Computed values

r²SCAN on HSE06 geometries gives Ge on Si's site next to interstitial Cu in alpha-quartz SiO2 (space group P3221) (charge 0, spin 1/2, about C1 symmetry) (remark: this charge is never the stable one) a net spin on all the Cu atoms of 0.31 electrons, a net spin on all the Ge atoms of 0.24 electrons, a net spin on all the O atoms of 0.43 electrons and a net spin on all the Si atoms of 0.01 electrons. PBEsol on HSE06 geometries predicts that interstitial copper next to tin on the hafnium site in m-HfO₂ (spin-1/2 center with charge +2 and roughly C1 symmetry) has a net spin on all the Cu atoms of 0.52 electrons, a net spin on all the Hf atoms of 0.00 electrons, a net spin on all the O atoms of 0.48 electrons and a net spin on all the Sn atoms of 0.00 electrons.